Computed values

Task: estimate the r2SCAN + T-matrix and Boltzmann transport result for interstitial Al (Al(i)) in InAs (charge +3, no free-carrier scattering) (remark: this method missed its lab check on dopants that give free carriers; the defect's scattering is probably a little low; the host's gap nearly or wholly closes in this functional).
Answer: threshold defect concentration (lowering the lattice thermal conductivity at 300 K by 10%) 7.3e+18 cm⁻³ and threshold defect concentration (lowering the lattice thermal conductivity at 300 K by 50%) 1.5e+20 cm⁻³

Task: estimate the PBEsol (partly with r2SCAN force constants) + T-matrix and Boltzmann transport result for As at the O position (As(O)) in m-ZrO2 (threefold O site, charge +5, As relaxed off the site, like an interstitial beside a vacancy, no free-carrier scattering, averaged over directions) (remark: the same calculation in r2SCAN missed its lab check on dopants that give free carriers; the defect's scattering is probably a little low; the host's anharmonic force constants fit less well than usual).
Answer: threshold defect concentration (lowering the lattice thermal conductivity at 300 K by 10%) 1.5e+19 cm⁻³ and threshold defect concentration (lowering the lattice thermal conductivity at 300 K by 50%) 2.3e+20 cm⁻³

Task: estimate the HSE06 (partly with r2SCAN force constants) + T-matrix and Boltzmann transport result for interstitial Ni (Ni(i)) in monoclinic Ga2O3 (charge +2, 2 unpaired electrons, no free-carrier scattering, averaged over directions) (remark: the same calculation in r2SCAN missed its lab check on dopants that give free carriers; the defect's scattering is probably a little low; leaves out scattering by the defect's spin or reorientation).
Answer: threshold defect concentration (lowering the lattice thermal conductivity at 300 K by 10%) 3e+19 cm⁻³ and threshold defect concentration (lowering the lattice thermal conductivity at 300 K by 50%) 5.4e+20 cm⁻³

Q: What does PBEsol (partly with r2SCAN force constants) + T-matrix and Boltzmann transport give for F at the P position (F(P)) in zinc-blende BP [F-43m] (charge -1, 1 unpaired electron, F relaxed off the site, no free-carrier scattering) (remark: the same calculation in r2SCAN missed its lab check on dopants that give free carriers; leaves out scattering by the defect's spin or reorientation; from a small supercell, whose images affect the defect strongly)?
A: The threshold defect concentration (lowering the lattice thermal conductivity at 300 K by 10%) is 1.4e+18 cm⁻³ and the threshold defect concentration (lowering the lattice thermal conductivity at 300 K by 50%) is 2.3e+19 cm⁻³.

Task: estimate the HSE06 (partly with r2SCAN force constants) + T-matrix and Boltzmann transport result for interstitial Na (Na(i)) in GaN (charge +1, no free-carrier scattering, averaged over directions) (remark: the same calculation in r2SCAN missed its lab check on dopants that give free carriers; the defect's scattering is probably a little low).
Answer: threshold defect concentration (lowering the lattice thermal conductivity at 300 K by 10%) 9.4e+18 cm⁻³ and threshold defect concentration (lowering the lattice thermal conductivity at 300 K by 50%) 2.2e+20 cm⁻³

Q: What does HSE06 (partly with r2SCAN force constants) + T-matrix and Boltzmann transport give for O at the Te position (O(Te)) in ZnTe (neutral, O relaxed off the site) (remark: the same calculation in r2SCAN missed its lab check)?
A: The threshold defect concentration (lowering the lattice thermal conductivity at 300 K by 10%) is 5e+18 cm⁻³ and the threshold defect concentration (lowering the lattice thermal conductivity at 300 K by 50%) is 7.7e+19 cm⁻³.

Task: estimate the r2SCAN + T-matrix and Boltzmann transport result for interstitial Fe (Fe(i)) in ZnSe (charge +1, 3 unpaired electrons, no free-carrier scattering) (remark: this method missed its lab check on dopants that give free carriers; the defect's scattering is probably a little low; leaves out scattering by the defect's spin or reorientation).
Answer: threshold defect concentration (lowering the lattice thermal conductivity at 300 K by 10%) 2.4e+19 cm⁻³ and threshold defect concentration (lowering the lattice thermal conductivity at 300 K by 50%) 4e+20 cm⁻³

Q: What does r2SCAN + T-matrix and Boltzmann transport give for P at the Si position (P(Si)) in beta-Si3N4 (charge -3, P relaxed off the site, like an interstitial beside a vacancy, no free-carrier scattering, averaged over directions) (remark: this method missed its lab check on dopants that give free carriers; the defect's scattering is probably a little low; may not be converged in the phonon mesh; this method makes the pure crystal's conductivity far too high; a defect's relative effect may be much too large)?
A: The threshold defect concentration (lowering the lattice thermal conductivity at 300 K by 10%) is 3.8e+18 cm⁻³ and the threshold defect concentration (lowering the lattice thermal conductivity at 300 K by 50%) is 5.7e+19 cm⁻³.

Task: estimate the r2SCAN + T-matrix and Boltzmann transport result for interstitial Au in wurtzite AlN [P63mc] (charge +1, no free-carrier scattering, averaged over directions) (remark: this method missed its lab check on dopants that give free carriers; the defect's scattering is probably a little low; rough, as an atom is too loosely held to be harmonic).
Answer: threshold defect concentration (lowering the lattice thermal conductivity at 300 K by 10%) 1.7e+18 cm⁻³ and threshold defect concentration (lowering the lattice thermal conductivity at 300 K by 50%) 2.6e+19 cm⁻³

Task: estimate the HSE06 (partly with r2SCAN force constants) + T-matrix and Boltzmann transport result for interstitial Pd (Pd(i)) in Si (neutral) (remark: the same calculation in r2SCAN missed its lab check; rough, as an atom is too loosely held to be harmonic).
Answer: threshold defect concentration (lowering the lattice thermal conductivity at 300 K by 10%) 2.3e+18 cm⁻³ and threshold defect concentration (lowering the lattice thermal conductivity at 300 K by 50%) 5.1e+19 cm⁻³

Task: estimate the r2SCAN + T-matrix and Boltzmann transport result for interstitial Mg (Mg(i)) in rhombohedral ZnInGaO4 [R3m] (ordered model, charge +2, no free-carrier scattering, averaged over directions) (remark: this method missed its lab check on dopants that give free carriers; the defect's scattering is probably a little low; the real, disordered material conducts heat much less well).
Answer: threshold defect concentration (lowering the lattice thermal conductivity at 300 K by 50%) 6.6e+20 cm⁻³

Task: estimate the r2SCAN + T-matrix and Boltzmann transport result for Sc at the Al position (Sc(Al)) in alpha-Al2O3 [R-3c] (charge -1, 1 unpaired electron, no free-carrier scattering, averaged over directions) (remark: this method missed its lab check on dopants that give free carriers; the defect's scattering is probably a little low; leaves out scattering by the defect's spin or reorientation).
Answer: threshold defect concentration (lowering the lattice thermal conductivity at 300 K by 10%) 5.5e+19 cm⁻³